DFT results

Li₈O₂BrCl₃ (space group No. 38) by GGA-PBEsol -> mean electron effective mass 0.50 m_e
KNa₂YBr₃Cl₃ (space group No. 1) by HSE06 hybrid DFT (remark: doubtful) -> mean electron effective mass 0.41 m_e
Hf₃Pt₂Se₁₀ (space group No. 12) by r2SCAN+D3(BJ) -> mean electron effective mass 0.53 m_e
ZrS₂ (space group No. 166) by r2SCAN+D3(BJ)-ATM -> mean electron effective mass 0.51 m_e
Li₂AlGaTe₄ (space group No. 82) by DFT-LDA -> mean electron effective mass 0.46 m_e
FeBi2HfO6 (space group P21/c) by r2SCAN meta-GGA -> mean electron effective mass 0.79 m_e
Cd₃ZnTe₂Se₂ (space group No. 5) by vdW-DF-cx -> mean electron effective mass 0.06 m_e
ZrAuAl (space group No. 216) by r2SCAN meta-GGA -> mean electron effective mass 0.41 m_e